First-principles data

monoclinic gallium sesquioxide, Mo_{Ga} center, charge 0, spin 3/2, on the Ga site with 6 O at a mean 2.00 Å, about Cs symmetry, nucleus: Ga with 4 O at 1.82 to 1.86 Å, 3.4 Å from the atom with the most spin, mean of 2 alike by PBEsol on HSE06 geometries (remark: the isotropic part lacks core polarization) → isotropic hyperfine parameter a(⁶⁹Ga) 29.3 MHz, axial hyperfine coupling constant b of ⁶⁹Ga (with A∥ = a + 2b) 0.94 MHz
wurtzite gallium mononitride, V_{Ga}-Sc_{Ga} complex, charge -2, spin 1/2, about C1 symmetry, nucleus: Ga with 4 N at 1.92 to 1.96 Å, 1.92 Å from the atom with the most spin, the higher in isotropic coupling's size of 2 such by HSE06 (remark: the isotropic part lacks core polarization) → isotropic hyperfine parameter a(⁶⁹Ga) -103 MHz, axial hyperfine coupling constant b of ⁶⁹Ga (with A∥ = a + 2b) 1.11 MHz
zincblende indium monophosphide, Ga_{P} center, charge +3, spin 1/2, about Cs symmetry, nucleus: Ga with 1 P at 2.67 Å and 3 In at 2.78 to 3.02 Å, part of the defect and with the most spin by HSE06 (remark: this charge is never the stable one; the isotropic part lacks core polarization) → isotropic hyperfine parameter a(⁶⁹Ga) -277 MHz, axial hyperfine coupling constant b of ⁶⁹Ga (with A∥ = a + 2b) 85.4 MHz
cubic gallium monoarsenide, Hᵢ-Mg_{Ga} complex, charge -1, spin 1/2, about Cs symmetry, nucleus: Ga with 4 As at 2.46 to 2.57 Å, 4.21 Å from the atom with the most spin by HSE06 (remark: this charge is never the stable one; not fully relaxed; the isotropic part lacks core polarization) → isotropic hyperfine parameter a(⁶⁹Ga) 1397 MHz, axial hyperfine coupling constant b of ⁶⁹Ga (with A∥ = a + 2b) 43.0 MHz